Calculations on PtNiGeSi (P21) with PBE (remark: doubtful: it includes the strain energy of another functional's geometry) yield an E_form of -0.3 eV per atom.
Calculations on Cs2InScH6 (Fm-3m) with MACE-MPA-0 (machine-learned potential) yield an E_form of -0.2 eV per atom.